Simulation summary

Tetrakis(dimethylamido)zirconium adsorbed on a full inhibitor layer of bis(dimethylamino)dimethylsilane (bound by SiMe2(NMe2)2 + H* → SiC4H12N* + C2H7N; 2.1 per nm²), less one molecule per cell, on amorphous SiO2 with 4.1 OH per nm² (1.45 nm² cell) was studied in transition-state theory on optB88-vdW//r²SCAN+rVV10 (remark: not checked against measurements; one patch of a glass that a learned potential made; the reference layer relaxed to a lower form; the slab has a lower form; with estimated vibrations), where its Arrhenius activation energy of molecular desorption (250 °C) equals 1.03 eV, its log10 of the rate constant of molecular desorption in s⁻¹ (150 °C) equals 6.7, its log10 of the rate constant of molecular desorption in s⁻¹ (250 °C) equals 9.1 and its log10 of the rate constant of molecular desorption in s⁻¹ (350 °C) equals 10.6. Aniline adsorbed on W(110) (clean surface) (1.13 nm² periodic slab model) was studied in transition-state theory on optB88-vdW//r²SCAN+rVV10 (remark: not checked against measurements), where its Arrhenius activation energy of molecular desorption (250 °C) equals 2.92 eV, its log10 of the rate constant of molecular desorption in s⁻¹ (150 °C) equals -15.3, its log10 of the rate constant of molecular desorption in s⁻¹ (250 °C) equals -8.7, its log10 of the rate constant of molecular desorption in s⁻¹ (350 °C) equals -4.2 and its log10 of the rate constant of molecular desorption in s⁻¹ (450 °C) equals -0.9. Tetrakis(dimethylamido)hafnium adsorbed on a full inhibitor layer of bis(dimethylamino)dimethylsilane (bound by SiMe2(NMe2)2 + H* → SiC4H12N* + C2H7N; 2.0 per nm²), less one molecule per cell, on β-Si3N4(0001) with 6.0 OH and 6.0 NH per nm² (1.50 nm² cell) was studied in transition-state theory on HSE06-D3(BJ)//r²SCAN+rVV10 (remark: not checked against measurements; the slab has a lower form; with estimated vibrations), where its Arrhenius activation energy of molecular desorption (250 °C) equals 1.10 eV, its log10 of the rate constant of molecular desorption in s⁻¹ (150 °C) equals 6.0, its log10 of the rate constant of molecular desorption in s⁻¹ (250 °C) equals 8.5 and its log10 of the rate constant of molecular desorption in s⁻¹ (350 °C) equals 10.2. Within transition-state theory on rev-vdW-DF2//r²SCAN+rVV10, (tert-butylimido)tris(dimethylamido)tantalum adsorbed on a full inhibitor layer of aniline (bound by aniline → C6H6N* + ½ H2; 1.9 per nm²) on Ru(0001) (clean surface) (1.57 nm² periodic slab model) (remark: not checked against measurements; with estimated vibrations) is found to have a Arrhenius activation energy of molecular desorption (250 °C) of 0.83 eV, a log10 of the rate constant of molecular desorption in s⁻¹ (150 °C) of 9.8, a log10 of the rate constant of molecular desorption in s⁻¹ (250 °C) of 11.8 and a log10 of the rate constant of molecular desorption in s⁻¹ (350 °C) of 13.0.